r2SCAN with semicore states gives an O atom (bonded to 3 In at 2.07 to 2.14 Å) in a-In-Ga-O (cation ratio In:Ga = 2:1) (defect-free, quenched sample 5) (remark: such values missed their lab check; a learned potential made the glass) a ¹⁷O QCC (C_Q) of 5.43 MHz.